Ru2Co [P-62m] / vdW-DF2 / V/N: 13.7 Å³ per atom
Al3InN2PAs [Cm] / DFT (PBEsol) / enthalpy of formation: -0.35 eV per atom
TiNb5C3 [P31m] / r2SCAN+SOC / enthalpy of formation: -0.65 eV per atom
ScCuSnS3 [P21/m] / PET-OMAD-S (machine-learned potential) / lowest q = 0 optical phonon frequency ν_opt (minus sign if imaginary): 32.70 cm-1